Simulation summary

With HSE06, we obtain for an Al atom (bonded to 1 H at 1.68 Å and 4 O at 1.79 to 1.96 Å; bonded to the added H; 1.6 Å into the amorphous Al2O3 from the interface) at interstitial H (charge -1; 2.2 Å into the amorphous Al2O3 from the interface) in a stack of amorphous SiO2 with an amorphous Al2O3 overlayer (remark: one small model of the interface; includes a wider rearrangement of the stack) a ground-state Al partial charge from intrinsic atomic orbitals of 1.22 e.
With harmonic transition-state theory on rev-vdW-DF2, we obtain for Al(C2H5)2(acac)* decomposition to Al(C2H5)2* and acac* over Al/Ir-terminated IrAl(110) (acac: acetylacetonate) (remark: this method missed its lab check on barriers; a bond is so stretched that an adsorbate may be little more than its pieces; the barrier may be far too high, as the path may not begin at the reactant's lowest pose) a log10(k_f/s⁻¹) at 200 °C of 5.8, a log10(k_f/s⁻¹) at 300 °C of 7.4 and a log10(k_f/s⁻¹) at 400 °C of 8.6.
With LAK on r2SCAN geometries, we obtain for an O atom (bonded to 4 In at 2.15 to 2.22 Å) (the 3rd highest in coupling of 3 such) in amorphous In-Ga-Zn-O (In:Ga:Zn = 5:1:3) (quenched sample no. 1, free of defects) (remark: such values missed their lab check; a learned potential made the glass) a nuclear quadrupole coupling constant C_Q of ¹⁷O of -2.25 MHz.
With HSE06-D3(BJ)//r2SCAN+rVV10, we obtain for the reaction Hf(NMe2)4 → Hf(NMe2)3* + NMe2* (dissociative adsorption) on bare wurtzite ZnO(10-10) (1.34 nm² cell) (remark: r2SCAN+rVV10 missed its lab check on barriers; a higher saddle may lie on the way; crowded by its periodic images; the saddle covers only a later part of the step) a surface reaction barrier from the adsorbed reactant, E_act of 0.15 eV, a relative energy of the transition state (zero = separated reactants) of -3.71 eV and a reverse activation barrier E_a(rev) of 0.11 eV.
Calculations on gaseous Nb2Br10 in the saturated vapor over solid Nb2Br10 (crystalline molecular solid, P-1 symmetry, primitive-cell Z = 1) with PBE0-D4//rev-vdW-DF2 (remark: the same calculation in rev-vdW-DF2 missed its lab check on differences between like compounds; melting and decomposition are ignored) yield a mole fraction x at the 1 Torr vapor-pressure temperature of 4.6e-06.
Calculations on wurtzite MgO with 2 Be for Mg in 16 formula units (one special quasirandom structure, stress-free, space group P2/m) with r2SCAN+rVV10 (remark: not checked against measurements; the wurtzite cell's phonons weren't tested) yield an average length of the bonds to magnesium of 2.021 Å, an effective co-ordination number of magnesium of 4.8, an average length of the bonds to beryllium of 1.714 Å and an effective co-ordination number of beryllium of 3.8.
With r2SCAN+rVV10, we obtain for the reaction O-H* + Hf(MeCp)2Me(OMe) → O-Hf(MeCp)2Me* + MeOH (Hf(MeCp)2Me(OMe) = methoxo(methyl)bis(methylcyclopentadienyl)hafnium) at a full inhibitor layer of acetylacetone (enol) (bound by Hacac + OH* → C5H7O2* + H2O; 3.3 per nm²), less one molecule per cell, on amorphous HfO2 with 6.7 OH/nm² (1.19 nm² surface unit cell) (remark: not checked against measurements; a spectator ligand has slipped on or left its metal; a surface atom is drawn up, over an unknown barrier; one patch of a glass that a learned potential made) a reaction energy from the separated reactants to the adsorbed products of 1.00 eV.
With optB88-vdW//rev-vdW-DF2, we obtain for SiH2(ads) → SiH(ads) + H(ads) on Ni-terminated δ-Ni2Si(100) (axes b < a < c) (remark: the same calculation in rev-vdW-DF2 missed its lab check; the surface itself rearranges) an E_TS − E_IS, with the adsorbed reactant as initial state of 0.37 eV.
Calculations on the reaction Si-H + H2O → Si-OH + H2 of one molecule with one Si-H bond in a-Si:H (10% H, H12Si108 cell) (at one 1.5 Å bond picked as typical, with the attacked Si bonded to 2 H and 2 Si, and the leaving H to 1 Si) with r2SCAN+rVV10 (remark: barely checked against measurements; a learned potential made the glass; some cells of the glass have a lower form; probably about 0.2 eV too low, to judge by coupled cluster on molecules) yield an energy of the transition state with respect to the separated reactants (free molecule and glass) of 1.32 eV.
Calculations on the reaction Hf(NEtMe)4 → Hf(NEtMe)3* + NEtMe* (Hf(NEtMe)4 = tetrakis(ethylmethylamido)hafnium) on amorphous WO3 with 4.1 OH per nm² (a model of tungsten's native oxide) (1.46 nm² cell, gas at 10 Pa) with transition-state theory on r2SCAN+rVV10 (remark: this method missed its lab check on sticking probabilities; crowded by its periodic images; from a constrained structure, not a true saddle; one patch of a glass that a learned potential made; the product can fall back, so it assumes a further step that takes 1 s; with estimated vibrations) yield a log10 of net reaction events per site per second at 150 °C, disregarding competing reactions of 4.0, a log10 of net reaction events per site per second at 250 °C, disregarding competing reactions of 2.7, a log10 of net reaction events per site per second at 350 °C, disregarding competing reactions of -0.6 and a log10 of net reaction events per site per second at 450 °C, disregarding competing reactions of -3.0.
Calculations on an O atom (bonded to 2 Si at 1.61 to 1.68 Å with an angle of 152°; 3.5 Å from the defect's centre; at the interface) at a Si dangling bond (backed by three Si, a centre of the Pb family) (charge -1; 0.9 Å into the Si from the interface) in a stack of SiO2/Si(110) (model 2) with HSE06 ΔSCF (remark: atoms' shifts narrowly missed their lab check; one small model of the interface) yield a XPS binding-energy shift of O 1s from the same atom's defect-free value of -0.56 eV.
Calculations on the removal of one surface atom as GaBr3(g) on reconstructed clean β-Ga2O3(010) surface after adsorption of 10.2 HBr molecules per nm² (surface unit cell of 1.37 nm²) with RPBE//r2SCAN+rVV10 (remark: not checked against measurements; a rebuilt layer, which a real surface needn't reach; an upper bound) yield a removal energy at the easiest site found, with any ligands taken from the surface of -0.56 eV.
With optB88-vdW//r2SCAN+rVV10, we obtain for RuO4 adsorbed on a full inhibitor layer of ethanethiol (bound by EtSH → C2H5S* + ½ H2; 6.3 per nm²), less one molecule per cell, on bare Ru(0001) slab (1.57 nm² surface unit cell) (remark: not checked against measurements; its electronic state is in doubt; the inhibitors move aside, over an unknown barrier) a ΔE_ads for the molecularly adsorbed state (negative = stable) of -3.01 eV.
With r2SCAN+rVV10, we obtain for the reaction P=O + NH3 → P(NH2)-OH of one molecule with one P=O bond in BPSG (Si28B6P4O75 model, Si:B:P = 14:3:2) (at one 1.45 Å bond picked as typical, with the attacked P bonded to O at 1.45, O at 1.56, O at 1.57 and O at 1.58 Å, and the double bond's O to 1 P, with the molecule beside it, before it reacts) (remark: the glass is a bond-switching model) a distance from the attacked P to the double bond's O of 1.45 Å, a P–N distance (attacked atom to the molecule's N) of 3.48 Å, a distance between the N of the molecule and the transferred H of 1.02 Å and a distance from the double bond's O to the transferred H of 2.68 Å.
With HSE06 on r2SCAN geometries, we obtain for a Ga atom (bonded to 4 O at 1.83 to 1.86 Å) (the 3rd highest in coupling of 3 such) in amorphous InGaO_x (In/Ga = 1/5) (quenched sample no. 2, free of defects) (remark: such values missed their lab check; a learned potential made the glass) a C_Q(⁷¹Ga) of -19.0 MHz.
Calculations on F on O's site next to N on O's site in InGaZnO4 (space group P2/m) (Ga and Zn ordered in rows, charge 0, C1 symmetry) with r2SCAN yield an interatomic distance d_N–Ga from the defect N, averaged over 2 adjacent Ga atoms of 1.884 Å, a F–Ga bond length at the defect of 1.923 Å and a net integrated spin magnetization of 0 μ_B.
With r2SCAN+rVV10, we obtain for TiN(111) with a full layer of O in place of the next N layer, with adsorbed BF3 (associative (non-dissociative) adsorption at 1.08 nm⁻²) (remark: an idealized termination) a smallest interatomic distance between non-bonded adsorbate B and surface O atoms of 2.38 Å and a largest change in B–F bond distance upon adsorption of 0.006 Å.
Calculations on a V_O+2H complex in a-InGaZnO (In:Ga:Zn = 1:3:6) (mean across sites) with DD-PBE0 (remark: a learned potential made the glass; not checked against measurements; a larger cell would probably lower r2SCAN's barrier at some sites) yield a lowest activation energy E_a for forming H2 from two metal–hydrogen bonds in one step (charge 0) of 1.42 eV.
Calculations on the gas-phase fragmentation of Mo(NH3) into atomic molybdenum and NH3 with r2SCAN-D4//ωB97X-D3(BJ) (remark: not checked against measurements; a ground state's spin is unsure) yield a bond dissociation energy (BDE) at 0 K of 0.22 eV.
With ωB97M-V/SMD//B3LYP-D4 with no outer waters, we obtain for the aqueous [Au(C2H3N3)(H2O)3]³⁺ ion (square planar, singlet, ligand bound by 1 ring N, protonated at ring N; ligand, in any protonation state: 1,2,4-triazole) a WBI between Au and the donor N atom in the ligand ring of 0.51, a smallest Wiberg bond order among the Au–OH2 bonds of 0.33 and a largest Au–water Wiberg bond order of 0.42.
Calculations on Zr on Si's site next to a vacancy of O in alpha-quartz SiO2 (space group P3221) (charge +2) with r2SCAN (remark: such values missed their lab check; an unsure alignment) yield an O 1s E_B(defective) − E_B(pristine) in the initial-state picture for an atom 2.4 Å from the defect centre of 1.11 eV, an initial-state O 1s BE shift vs. pristine bulk (one atom at 2.7 Å from the defect center, lower-valued of 2 distinct environments there) of 1.00 eV, an initial-state ΔE_B(O 1s) w.r.t. perfect crystal (one atom at r = 2.7 Å from defect center, higher-valued of 2 site types at this r) of 1.70 eV, a Si 2p E_B(defective) − E_B(pristine) in the initial-state picture for an atom 2.9 Å from the defect centre of 2.24 eV, an O 1s E_B(defective) − E_B(pristine) in the initial-state picture for an atom 2.9 Å from the defect centre of 1.80 eV and an O 1s E_B(defective) − E_B(pristine) in the initial-state picture for an atom 3.0 Å from the defect centre of 0.93 eV.
With RPBE-D3//r2SCAN+rVV10, we obtain for SiMe3Cl adsorbed on Si0.5Ge0.5(100)-(2×1), with one Cl on each dimer atom (coverage 0.82 per nm², intact) (remark: not checked against measurements; one random arrangement of the alloy) a binding energy to the surface (negative if bound) of -0.30 eV.
Calculations on the gas-phase ion-pair formation e⁻ + SiCl3(NHMe) → SiCl3⁻ + NHMe⁺ (rearranged) + e⁻ with ωB97M-V//ωB97X-D3(BJ) (remark: not checked against measurements) yield a 0 K thermochemical threshold energy of 7.41 eV.
With rev-vdW-DF2, we obtain for vanadium on W's site beside C on S's site in free-standing monolayer 2H-WS2 (remark: not checked against measurements) an association energy for neutral defects (> 0 is attractive) of 0.08 eV.
With optB88-vdW//rev-vdW-DF2, we obtain for a layer of SiH3 adsorbed on the nickel/silicon-terminated (010) face of NiSi (indexed with b < a < c) (1.16 nm² surface supercell) (remark: not checked against measurements) an average formation energy per adsorbate with respect to SiH4 and H2 gases, 3.5 adsorbates/nm² of -0.84 eV, an average formation energy per adsorbate with respect to SiH4 and H2 gases, 4.3 adsorbates/nm² of -0.81 eV, an average formation energy per adsorbate with respect to SiH4 and H2 gases, 5.2 adsorbates/nm² of -0.79 eV and an average formation energy per adsorbate with respect to SiH4 and H2 gases, 6.9 adsorbates/nm² of -0.61 eV.
Calculations on Zn interstitial in hydrogenated amorphous silicon carbonitride (a-SiCN:H, 21 at.% H) (E_F at midgap) with HSE06 on r2SCAN geometries (remark: not checked against measurements; the glass is a bond-switching model; no lower charge was tried; the guest binds to a flaw of the glass in some cells) yield a ground-state charge state of 0.00 e.
With r2SCAN, we obtain for an unsupported 1.17-nm-thick nanosheet with (001) faces, made of tetragonal molybdenum disilicide (MoSi2) (space group I4/mmm, tetragonal) (9-atomic-layer slab, both surfaces Si-terminated, unrelaxed spacing of 1.29 Å to the subsurface Mo layer, ordered O adlayer (9.7 atoms/nm²) on the top surface, T = 300 K, transport along [110]) (remark: not checked against measurements; partly reconstructed from the ideal cut) a ballistic conductance per unit width G/W of 3.39 G₀/nm, a Sharvin conductance per unit area of 0.224 ×10¹⁵ S/m², a ballistic conductance per unit area normalised by its bulk value of 1.99, a conductivity ratio σ/σ_bulk assuming equal, constant relaxation times of 1.45 and a ballistic conductance normalised by that of the bare film for the same transport direction of 0.981.
With r2SCAN+rVV10, we obtain for a single Ag adatom on monolayer WSe2 a d(ad–Se), shortest, most stable site of 2.88 Å, a z_ad − z_top(clean) at the lowest-energy site of 2.17 Å, a Bader charge q in the most favorable site of 0.13 e and an adatom spin moment magnitude (Hirshfeld) at the preferred adsorption site of 0.54 μ_B.
With harmonic transition-state theory on rev-vdW-DF2, we obtain for the reaction CH2C(O)CC(C)O* + O* → CHC(O)CC(C)O* + OH* on the Mo(321) surface (remark: this method missed its lab check on barriers) a log10 of the forward reaction rate per site in s⁻¹ at unit coverages and 200 °C of 1.7, a log10 of the forward reaction rate per site in s⁻¹ at unit coverages and 300 °C of 3.7, a log10 of the forward reaction rate per site in s⁻¹ at unit coverages and 400 °C of 5.1 and a log10 of the reverse rate constant in s⁻¹ at 300 °C, per site at unit coverages of 5.1.
With r2SCAN ΔSCF on r2SCAN+rVV10 geometries, we obtain for a surface Al atom (bonded to 6 Ni and 4 Al, and to N of the adsorbate; level with the adsorbate-free surface's top heavy atom) beside intact adsorbed Co(CO)3(NO) on bare, unpassivated (110) NiAl (1.08 nm⁻² coverage) (remark: its lab check passed, but had no case like this; its calibration, in a metal, may not carry over) a BE(Al 2p3/2) relative to the Fermi edge with single-line experimental calibration of 72.41 eV.
With ωB97M-V//ωB97X-D3(BJ), we obtain for the gas-phase dissociation WCl5(SMe2)⁻ → WCl5⁻ + Me2S (remark: not checked against measurements; far from the other functionals) an E_diss at 0 K of 0.82 eV.
Calculations on gaseous GaMe2I (name: iododimethylgallium) with PBE0-D3(BJ)//ωB97X-D3(BJ) (remark: not checked against measurements; probably a little low, as the bonds to iodine come out too short) yield an anion VDE of 1.63 eV.